Calculated properties

## CoLiP3O9 [P2_12_12_1, #19], element: Li
r2SCAN+U results
average binding energy of the Li atoms: 5.13 eV per atom
average open-circuit voltage (OCV) for full lithium removal: 5.13 V
volume expansion on Li insertion, relative to the empty host: -0.7 %
E_hull of the fully Li-depleted phase (that phase excluded from the hull): 18 meV/atom
V_avg for complete Li removal: 5.13 V